Calculated properties

| crystal | system | theory | remark | initial-state S 2p binding-energy shift (relative to the mean line inside the monolayer WS2) [eV] |
|---|---|---|---|---|
| amorphous HfO2 on monolayer WS2 | model's only S atom bonded to three W and one Hf in the monolayer WS2 in a stack | PBEsol on HSE06+D3(BJ) geometries | atoms' shifts narrowly missed their lab check; one small model of the interface | 0.34 |